First-principles data

[RPBE] diffusion of the Si vacancy along the (011) twin boundary in MnP-type NiSi (remark: not checked against measurements): segregation energy of the defect from the NiSi lattice interior (negative = trapped at the boundary) = -0.24 eV